First-principles data

DFT-PBEsol predicts that IrWO4 [I41md] has an E_f of -1.38 eV per atom.
MS1 predicts that MgScIr4Ga2 [P4/mmm] has a DOS near EF (about ±0.4 eV) of 0.208 states/eV per atom.
PET-OMat-S (machine-learned potential) predicts that Tl2HgSnS4 [C2, monoclinic] has a mean atomic volume of 28.9 Å³/atom.
PET-OMat-S+D3(BJ) (machine-learned potential) predicts that a Ge-on-P substitution (Ge_P) (site 2 of 2) in Cu3P2O8 [R3, rhombohedral] (on 1 of 4 sublattice sites) (remark: not the ground state) has a substitutional energy of 2.85 eV.
DFT-HSE06 gives Sc5Ni4Zn [P4/mmm, tetragonal] a DOS near EF (about ±0.2 eV) of 0.534 states/eV per atom.
DFT-PBEsol gives a (110) slab of ZrTiNbN3 [I4mm, tetragonal] (6.6 Å thick) an E_surf of 1.47 J/m2.
HISS gives a neutral C interstitial in WP2 [C2/m] (36-atom cell) a DOS near EF (about ±0.4 eV) of 0.189 states/eV per atom.
PET-OMat-S (machine-learned potential) predicts that MgLi2SiSe3S [Cm] has a K0 of 37 GPa.
DFT-PBEsol predicts that a neutral Ti vacancy (site 2 of 2) in HfTi2SiO8 [Imm2] (48-atom cell, from the pure elements) (remark: doubtful: the cell's symmetry or starting geometry may have kept it from a lower structure) has an energy of formation of 13.89 eV.
r²SCAN+SOC predicts that a (11-20) slab of BaSrPt2Ga2 [P-3m1, trigonal] (8.7 Å thick) has an electron work function of 3.15 eV.
SevenNet-0 (machine-learned potential) gives a neutral Se vacancy (site 1 of 3) in Sc5TeSe5 [P-1] (33-atom cell, from the pure elements) an energy of formation of 3.59 eV.
DFT-r2SCAN predicts that a Mg-on-Fe substitution (Mg_Fe) in FeB [Cmcm, orthorhombic] (on 1 of 12 sublattice sites) has a DOS near EF (about ±0.4 eV) of 0.463 states/eV per atom, a spin polarization near EF of -41.39 %, a total spin magnetic moment of the cell of 20.43 Bohr magnetons and a largest atomic spin magnetic moment of 2.196 Bohr magnetons.
PBEsol+DMFT predicts that Hf4Zr2CoBi2 [Amm2, orthorhombic] has a largest local d moment surviving at long times in the paramagnet of 0.119 Bohr magnetons, a maximum equal-time d-shell moment of 1.447 Bohr magnetons and a quasiparticle mass renormalization of 1.053.
DFT-r2SCAN gives a neutral Ge-on-Sn antisite in SnGe6Si [R3] (32-atom cell) a mean radial shift ⟨Δr⟩ of the defect's first neighbours (negative if inward) of -0.122 angstrom and a largest host-atom relaxation distance of 0.144 angstrom.
DFT-PBEsol gives a neutral B vacancy in CoGaB2O6 [R-3] (40-atom cell, from the pure elements) (remark: doubtful) an energy of formation of 7.95 eV.
DFT-r2SCAN gives BaPo [Fm-3m, cubic] an E_f of -1.88 eV per atom.
DFT (LDA) gives SrZn2Ge2 [P4/nmm, tetragonal] a DOS near EF (about ±0.2 eV) of 0.261 states/eV per atom.
optB88-vdW predicts that a Zr-on-Ta substitution (Zr_Ta) (site 1 of 2) in TaIr3 [R-3m, rhombohedral] (on 1 of 12 sublattice sites) has a DOS near EF (about ±0.4 eV) of 0.431 states/eV per atom.
DFT-PBEsol gives a Te-on-S substitution (Te_S) (site 2 of 3) in Hg2Zn2S3Se [Pm, monoclinic] (on 1 of 12 sublattice sites) a theoretical largest eigenvalue gap in the neighborhood of the Fermi level of 0.239 eV and a theoretical ε(lowest unoccupied) − ε(highest occupied) of 0.239 eV.
DD-RSH-CAM gives alpha-GeTe [R3m] a theoretical largest eigenvalue gap in the neighborhood of the Fermi level of 0.591 eV and a theoretical ε(lowest unoccupied) − ε(highest occupied) of 0.591 eV. Experimentally, GeTe (R3m) has an optical gap of 0.5 eV.
EAM (force field) gives PtNi2Cu3 [R-3m] a lowest optical phonon frequency at Γ (imaginary shown as negative) of 72.31 cm-1.
r²SCAN+rVV10 gives LuPdAl [P-62m, hexagonal] a mean atomic volume of 18.7 Å³/atom.
HSEsol gives a slab cut parallel to the (001) plane of LaRuSn (~10 Å thick, indexed on the ordered crystal's axes, outermost La replaced by Y) a DOS near EF (about ±0.2 eV) of 0.341 states/eV per atom.
DFT-PBEsol predicts that a Zn-on-Nb substitution (Zn_Nb) (site 3 of 3) in Nb5Si3 [Fmmm, orthorhombic] (on 1 of 20 sublattice sites) has a DOS near EF (about ±0.4 eV) of 0.404 states/eV per atom.